DFT results

Calculations on Ta2WCu in P4/mmm, No. 123 with PBEsol yield a wavenumber of the lowest-lying optical phonon at the Brillouin zone centre (negative if imaginary) of 102.0 cm-1.
With HSE06, we obtain for a neutral vacant palladium site in Pd2ZnIn in Fm-3m, No. 225 (32-site supercell, all Δμ = 0 relative to the elemental phases) (remark: doubtful: it includes the strain energy of another functional's geometry) a defect formation energy of 1.22 eV.